Simulation summary

Calculations on an isolated sheet of NbSe2 (-0.5% biaxial strain in its plane) with LDA yield a work function φ of 5.80 eV. With LDA, we obtain for an isolated sheet of MoReO6 (on the lattice of WMoO6) (remark: doubtful) a work function φ of 6.35 eV. With PW91, we obtain for a sheet of GeSSe (-1.2% uniaxial strain in its plane, at right angles to a shortest lattice vector) (remark: doubtful) a work function φ of 5.62 eV. Calculations on an isolated sheet of C (+2.4% biaxial strain in its plane) with PBE (remark: doubtful) yield a work function φ of 4.44 eV. With PBE, we obtain for an isolated sheet of Sn2TeSSe2 (+0.75% biaxial strain in its plane) (remark: doubtful) a work function φ of 5.16 eV. With PBEsol, we obtain for a sheet of TaO2 a work function φ of 5.22 eV. With PBE, we obtain for an isolated sheet of ReMo2WSe8 a work function φ of 4.03 eV. Calculations on an isolated sheet of MoWTaS6 with rev-vdW-DF2 yield a work function φ of 5.95 eV.